{"formula": "CuFeO2", "sg": "P3m1", "xc": "r2SCAN+U", "B0 [GPa]": 122, "measured": "CuFeO2 (delafossite, R-3m): bulk modulus 156 GPa (powder, 3rd-order Birch-Murnaghan fit, high-pressure XRD)"}
{"formula": "Bi2ZnTiO6", "sg": "P312", "xc": "r2SCAN+D4", "B0 [GPa]": 150}
{"formula": "LiB2H7", "sg": "C2", "xc": "DFT-r2SCAN", "B0 [GPa]": 10}
{"formula": "Mn3Co4Ga", "sg": "I4/mmm", "xc": "DFT-r2SCAN", "B0 [GPa]": 198}
{"formula": "Mg7Mn2V3O12", "sg": "P-1", "xc": "r2SCAN+U", "B0 [GPa]": 170}
{"formula": "Ni2Mo2Cl11", "sg": "P-1", "xc": "r2SCAN+U+rVV10", "B0 [GPa]": 14}
{"formula": "D019 Mn3Ga", "sg": "P63/mmc", "xc": "DFT-r2SCAN", "B0 [GPa]": 86}
{"formula": "Th2ZrNbSb2", "sg": "Immm", "xc": "DFT-r2SCAN", "B0 [GPa]": 107}
{"formula": "NiO", "sg": "P6_3/mmc", "xc": "r2SCAN+rVV10", "B0 [GPa]": 220, "measured": "NiO (NaCl type, Fm-3m): bulk modulus 196 GPa"}
{"formula": "Ti2MnAl5", "sg": "P4/mmm", "xc": "DFT-PBEsol", "B0 [GPa]": 122}
{"formula": "ScHf2TiFe4Sn4", "sg": "Pm", "xc": "DFT-r2SCAN", "B0 [GPa]": 101}
{"formula": "ThNbB4", "sg": "Cmmm", "xc": "DFT-r2SCAN", "B0 [GPa]": 213}